Crystal & Symmetry & Case & Functional & Remark & Result \\
\hline
anosovite-type tritantalum pentanitride & - & yttrium dopant on a tantalum site (Y$_{\mathrm{Ta}}$), Wyckoff 4c, CN = 6 (N), d$_{avg}$ = 2.08 Å & DFT (r2SCAN) & this charge state isn't settled & closest yttrium–nitrogen distance, charge state +1 2.27 Å; Y displacement from the ideal lattice site, charge state +1 0.24 Å \\
wurtzite beryllium monoxide & - & hydrogen dopant on an oxygen site (H$_{\mathrm{O}}$), charge state -1, H relaxed off-center, resembling an interstitial–vacancy pair & DFT (r2SCAN) & - & distance of the hydrogen atom from its nominal lattice position 1.70 Å \\
γ-titanium monohydride & P4$_{2}$/mmc & - & RPBE//rev-vdW-DF2 & not checked against measurements & Δ$_{f}$G at T = 200 °C, harmonic, referenced to Ti(s) + H$_{2}$(g) at p(H$_{2}$) = 1 bar -0.107 eV per atom; Δ$_{f}$G at T = 300 °C, harmonic, referenced to Ti(s) + H$_{2}$(g) at p(H$_{2}$) = 1 bar -0.070 eV per atom; Δ$_{f}$G at T = 400 °C, harmonic, referenced to Ti(s) + H$_{2}$(g) at p(H$_{2}$) = 1 bar -0.033 eV per atom \\
atomic S adsorbed on hydroxylated monoclinic HfO2(-111), with 2.3 terminal OH and 2.3 bridging OH per nm² & - & coverage 0.76 per nm² & HSE06-D3//r2SCAN+rVV10 & not checked against measurements; a bond of the surface opens & energy of adsorption, negative when adsorption is favorable -2.33 eV \\
NH$_{3}$* → NH$_{2}$* + H* on Ir(111) precovered with 7.8 F/nm² & - & simulation cell of 1.03 nm² in the surface plane & harmonic transition-state theory on rev-vdW-DF2 & this method missed its lab check on clean surfaces' barriers; any barrier to entering the layer is left out & log10 of the reactive sticking probability at 300 °C, assuming no blocking by the layer 0.0 \\
clean Ru(0001) & - & H2O adsorbed on a full inhibitor layer of ethanol (bound by EtOH → C2H5O* + ½ H2; 5.7 per nm²), lateral cell area: 1.57 nm² & RPBE//r2SCAN+rVV10 & r2SCAN+rVV10 missed its lab check on layers' densities and losses; includes a rearrangement of the surface & molecular ΔE$_{ads}$ (negative for binding) 0.09 eV \\
Al7BN8 & Cm & Zn on B's site, an ordered alloy & DFT (r2SCAN) & - & number of unpaired electrons per defect of charge 0 1; number of unpaired electrons per defect of charge -1 0.0 \\
the gas-phase reaction Mo(CH2CHCH2)4 → Mo(CH2CHCH2)2(CH2CHCH) + CH3CHCH2 & - & - & rev-vdW-DF2//PBE0-D3(BJ) & the same calculation in ωB97M-V missed its lab check on main-group barriers & transition-state enthalpy relative to reactants at 298 K, one step 214.8 kJ/mol \\
loss of one H atom from adsorbed CHC(O)O to the Mo(110) surface, leaving CC(O)O* and H* & - & - & optB88-vdW//rev-vdW-DF2 & not checked against measurements & reaction energy with each species adsorbed separately -0.22 eV \\
NbC (niobium(IV) carbide) & Fm-3m & cobalt diffusion by exchange with a vacancy, Nb sublattice, paired with V_Nb, rich limits at the elemental references or the onset of spontaneous vacancy formation, other compounds not considered & optB86b-vdW on r2SCAN geometries & the same calculation in r2SCAN missed its lab check; a lower path may be missing; diffusion in real samples may be far faster & activation energy of diffusion with equilibrium vacancies, Nb-rich 7.25 eV; activation energy of diffusion with equilibrium vacancies, C-rich 7.13 eV \\
amorphous SiO$_{2}$ surface with an OH density of 4.1 nm⁻² & - & (tert-butyl)(dimethylamino)dimethylsilane adsorbed, lateral cell area: 1.45 nm² & transition-state theory on optB88-vdW//r2SCAN+rVV10 & not checked against measurements; one patch of a glass that a learned potential made; the slab has a lower form & Arrhenius activation energy for molecular desorption (250 °C) 1.19 eV; common logarithm of k$_{des}$ in s⁻¹ for the molecularly adsorbed species leaving intact at 150 °C 5.2; common logarithm of k$_{des}$ in s⁻¹ for the molecularly adsorbed species leaving intact at 250 °C 7.9; common logarithm of k$_{des}$ in s⁻¹ for the molecularly adsorbed species leaving intact at 350 °C 9.8; common logarithm of k$_{des}$ in s⁻¹ for the molecularly adsorbed species leaving intact at 450 °C 11.1 \\
gas-phase dissociation ZnEt(OEt) → Zn(OEt) + C2H5 & - & - & ωB97M-V//ωB97X-D3(BJ) & not checked against measurements & BDE at 0 K 2.97 eV \\
N at the Σ5 (210)[001] symmetric tilt grain boundary in fcc Cu & - & interstitial, 1.17 solute atoms per nm² & PBEsol + Landauer transport & the same calculation in r2SCAN missed its lab check on pure metals' clean boundaries & change in specific resistance relative to the clean grain boundary 0.185 fΩ m²; area-normalized resistance 0.325 fΩ m²; 1 − T̄ (T̄ = mean electron transmission probability) 27.3 %; Landauer conductance per unit cross-sectional area 0.8425 ×10¹⁵ S/m² \\
zinc-blende SiGe & F-43m & carbon–vacancy defect pair (C$_{\mathrm{Si}}$–V$_{\mathrm{Si}}$), an ordered alloy, charge -1, spin 1/2, about Cs symmetry, nucleus: Si with 4 Ge at 2.39 to 2.50 Å, 4.29 Å from the atom with the most spin, mean of 2 alike & PBEsol on HSE06 geometries & the ground state is unsure; may be spin-contaminated; rough, as it's sensitive to the k-mesh; the isotropic part lacks core polarization & A$_{iso}$(²⁹Si) -3.38 MHz; anisotropic HF interaction constant b for ²⁹Si (defined by A∥ = a + 2b) -1.31 MHz \\
ionizing electron–TiF(OH)$_{2}$ collision producing TiF(OH) + OH⁺ + 2e in the gas phase & - & - & ωB97M-V//ωB97X-D3(BJ) & not checked against measurements & reaction threshold energy from thermochemistry at 0 K 18.08 eV \\
InGaZnO$_{4}$ (amorphous, quench rate = 270 K/ps) & - & Zn atom (bonded to 4 O; 3.87 Å from the defect) at an O vacancy (charge 0; the missing O was bonded to 1 In and 2 Zn; nearest metals Zn at 1.7 Å, Zn at 1.7 Å, In at 2.5 Å, Ga at 3.6 Å and Zn at 3.6 Å) & DFT (r2SCAN) & such values missed their lab check; a learned potential made the glass & C_Q (e²qQ/h) of ⁶⁷Zn 28.2 MHz; quadrupolar asymmetry parameter η$_{Q}$ 0.17 \\
NiAl (nickel monoaluminide) & Pm-3m & tungsten impurity atoms dissolved, rich conditions defined by equilibrium with the elemental solids or by vacancy formation energies falling to zero, other intermetallic or compound phases disregarded & optB86b-vdW on r2SCAN geometries & the same calculation in r2SCAN missed its lab check & Ni-rich equilibrium activation enthalpy of diffusion via V_Al, with its most stable site as the zero of energy 2.98 eV; Al-rich equilibrium activation enthalpy of diffusion via V_Al, with its most stable site as the zero of energy 4.61 eV \\
scandium-doped wurtzite AlN (4.17% of cation sites) & - & σ = 0, Al$_{46}$Sc$_{2}$N$_{48}$ SQS (one configuration), lowest path found for P reversal of 48 f.u., no constraint on the path & DFT (PBEsol) & not checked against measurements & ΔE$_{sw}$ (switching barrier) 85.5 meV per formula unit \\
N vacancy with added F near the interface of SiO2 on the polar faces of GaN & - & Ga-face GaN(0001)/SiO$_{2}$, interface no. 1, 1.3 Å on the GaN side & DFT (r2SCAN) & one site in one model; the defect moves or rebonds away from this site; includes a wider rearrangement of the stack; its rebonding leaves an atom further out short of a bond; its depth differs with its charge; not checked against measurements & binding energy (positive if bound) relative to interstitial F 4.9 Å into the GaN (Fermi level at mid-gap of GaN) 3.55 eV \\
4H-SiC & P63mc & O migration by the interstitial mechanism, path: the lowest for long-range travel within one plane, charge -2 & DD-r2SCAN & unreliable, as a carrier is only weakly bound; not checked against measurements & strain derivative of the migration barrier for biaxial strain in the (001) plane (tensile positive) -66 meV/%; minimum strain derivative of the migration barrier over orientations, uniaxial stress along [100] (tensile strain positive) -108 meV/%; highest change in migration barrier per unit tensile strain over all orientations, uniaxial stress along [100] 46 meV/% \\
gas-phase reaction VBr → V + Br & - & - & r2SCAN-D4//PBE0-D3(BJ) & a ground state's spin is unsure & bond-breaking enthalpy at 298 K 421.3 kJ/mol \\
a shorted capacitor of tetragonal (P4mm) PbTiO3 (001) between Pt(001) electrodes & - & 17 cation planes thick, ending in TiO2, fcc Pt strained to fit the film, abrupt single-domain model, with Nb in place of all the outermost cations at its top interface & PBEsol on r2SCAN+rVV10 geometries & not checked against measurements; a band edge may be pinned at the Fermi level; such voltages were far off in lab checks, mostly with the wrong sign & built-in voltage V$_{bi}$ (top minus bottom electron barrier, D = 0) -0.14 V \\
Y2B3C2 & Cmmm & r2SCAN structure, axes a < c < b & LAK + Boltzmann transport with a constant mean free path & the same calculation in r2SCAN missed its lab check; a component's sign depends on the scattering that is assumed & ordinary R$_{H}$ (B ∥ a, B → 0, 295 K) -1.04 ×10⁻¹⁰ m³/C; 295 K ordinary Hall coeff. (low field, B along b, − for electrons, + for holes) -1.67 ×10⁻¹⁰ m³/C; weak-field ordinary Hall constant at 295 K for a c-axis field (positive if hole-like) 2.55 ×10⁻¹⁰ m³/C; direction-averaged ordinary low-field Hall coefficient R$_{H}$ at 295 K (negative for electrons) -0.054 ×10⁻¹⁰ m³/C \\
F⁻ + GaF(NH$_{2}$) dissociation channel of isolated GaF$_{2}$(NH$_{2}$)⁻ & - & - & ωB97M-V//ωB97X-D3(BJ) & not checked against measurements & dissociation energy at 0 K 3.00 eV \\